Computed values

free-standing HfO2 slab (parent phase: polar orthorhombic Pca21, orientation: (001), cation layers: 6), polar axis along c, 1×2 supercell (52 Å²) with 2 OH⁻ adsorbed on the positive surface and 2 H⁺ on the negative surface, 2 Sm substituting for Hf and 1 oxygen vacancy, dopants in the outermost cation layer of the negative polar surface
functional: PBEsol on r²SCAN+rVV10 geometries
remark: not checked against measurements
solution energy (taking up bixbyite Sm2O3 and giving off monoclinic HfO2): -0.464 eV per Sm